[r2SCAN] hexagonal Zn₃S₂Se in P6₃mc, hexagonal, Te incorporated on the S sublattice (Te(S)) (site 1 of 2), 1 in 16: substitutional energy = 1.3 eV
[MS0] orthorhombic HfP₂S₆ in Fdd2, orthorhombic, Ge incorporated on the P sublattice (Ge(P)), 1 in 8 (remark: doubtful: it includes the strain energy of another functional's geometry): substitutional energy = 1.5 eV
[rVV10] HfVS4 in P-3m1, Sb substituting for Hf, 1 in 6: substitutional energy = 5.0 eV
[PBEsol] InBi in P63mc, Te substituting for Bi, 1 in 18: substitutional energy = -0.3 eV